Simulation summary

Formula; Symmetry; Case; Method; Remark; Result
tetragonal TaP (tantalum phosphide); I41md; free-standing wire, 1.2 nm across and running along [100],, wire stoichiometry Ta12P12, 24 atoms in the 1D unit cell, temperature 300 K, axial current flow; PBEsol on rescaled r²SCAN geometries; "not checked against measurements; functionals differ widely on its moments; another spin state competes"; "ratio to the bulk's conductivity (at the same constant relaxation time) 4.00; share of the ballistic conductance in the majority spin channel 58 %"
hexagonal NbSi2 (niobium disilicide); P6222; self-supporting film (orientation (0001), thickness 0.44 nm), 2-monolayer film, J ∥ [10-10], 300 K; PBEsol + non-self-consistent spin-orbit coupling on rescaled r²SCAN geometries; not checked against measurements; ratio to the bulk's conductivity (at the same constant relaxation time) 2.56